According to rev-vdW-DF2, dihafnium silicide in R-3m, no. 166 has an average DOS within approximately ±0.2 eV of the Fermi level of 0.405 states/eV per atom and a Fermi velocity averaged over the Fermi surface of 3.171 10⁵ m/s.